Calculated properties

[PBEsol] Ta4CN (space group C2/m, no. 12): N(E) within ~0.2 eV of E_F = 0.378 states/eV per atom, shear modulus (VRH average) = 142.7 GPa, Young's modulus (Voigt–Reuss–Hill average) = 366.2 GPa, isotropic Poisson ratio (VRH) = 0.283, v_L (polycrystal) = 5.516 km/s, isotropic aggregate V_S = 3.035 km/s
[PBEsol] MoNbAl6 (space group C2/m, no. 12): N(E) within ~0.2 eV of E_F = 0.300 states/eV per atom, spin polarization around the Fermi energy = 18.73 %, largest single-site spin moment (m_max) = 0.354 μB
[LDA] BaSr2Mg (space group P4/mmm, no. 123): N(E) within ~0.2 eV of E_F = 1.305 states/eV per atom, Fermi-surface average of v_F = 2.588 10⁵ m/s, unscreened plasma energy averaged over polarisation directions = 2.926 eV, intraband plasma frequency ω_p (E ∥ ab) = 3.063 eV, Drude plasma frequency for light polarized along c = 2.629 eV, mean ρ_0 × λ over crystal directions = 25.54 10⁻¹⁶ Ω m²
[optPBE-vdW] PdNi3Si4 (space group Amm2, no. 38), (100) in-plane biaxial strain of +2%: N(E) within ~0.2 eV of E_F = 0.313 states/eV per atom, E_strain = 5.063 meV atom⁻¹, mean in-plane stress σ_∥ (positive = tensile) = 2.582 GPa
[BEEF-vdW] YNiCu (space group P-6m2, no. 187): N(E) within ~0.2 eV of E_F = 0.671 states/eV per atom, Fermi-surface average of v_F = 4.113 10⁵ m/s
[HSE06] V5Si (space group Cmmm, no. 65): N(E) within ~0.2 eV of E_F = 0.511 states/eV per atom
[HSE06] Hf2Ta2CN2 (space group Imm2): N(E) within ~0.2 eV of E_F = 0.244 states/eV per atom, shear modulus (VRH average) = 156.4 GPa, Young's modulus (Voigt–Reuss–Hill average) = 392.9 GPa, isotropic Poisson ratio (VRH) = 0.256, v_L (polycrystal) = 5.791 km/s, isotropic aggregate V_S = 3.317 km/s
[HISS+SOC] TiPtCu2 (space group I4/mmm, no. 139): N(E) within ~0.2 eV of E_F = 0.502 states/eV per atom, Fermi-surface average of v_F = 4.553 10⁵ m/s
[BLYP] TiRhCu (space group C2/c, no. 15), (010) in-plane biaxial strain of +4.5%: N(E) within ~0.2 eV of E_F = 0.629 states/eV per atom, E_strain = 46.96 meV atom⁻¹, mean in-plane stress σ_∥ (positive = tensile) = 10.42 GPa
[PBEsol] ScZrN (space group P-6m2, no. 187), (11-20) in-plane biaxial strain of -1.5%: N(E) within ~0.2 eV of E_F = 0.360 states/eV per atom, E_strain = 6.101 meV atom⁻¹, mean in-plane stress σ_∥ (positive = tensile) = -4.357 GPa
[TPSS] MoRu3Si2 (space group P4/mmm, no. 123): N(E) within ~0.2 eV of E_F = 0.392 states/eV per atom
[LDA] Ru2Co2Ni (space group P2/m, no. 10), (001) in-plane biaxial strain of -3%: N(E) within ~0.2 eV of E_F = 1.284 states/eV per atom, spin polarization around the Fermi energy = -24.49 %, largest single-site spin moment (m_max) = 1.660 μB
[HSE03] CaYTeSe (space group R3m): N(E) within ~0.2 eV of E_F = 0.375 states/eV per atom, Fermi-surface average of v_F = 5.984 10⁵ m/s
[WC] Ti3O (space group R-3c, no. 167): N(E) within ~0.2 eV of E_F = 0.577 states/eV per atom
[LDA+SOC] HfZrCSe (space group P63mc, no. 186): N(E) within ~0.2 eV of E_F = 0.190 states/eV per atom
[r²SCAN] Ti2MoCu (space group Fm-3m, no. 225): N(E) within ~0.2 eV of E_F = 0.759 states/eV per atom, Fermi-surface average of v_F = 3.756 10⁵ m/s, shear modulus (VRH average) = 65.57 GPa, Young's modulus (Voigt–Reuss–Hill average) = 173.7 GPa, c11 = 239.0 GPa, c12 = 128.2 GPa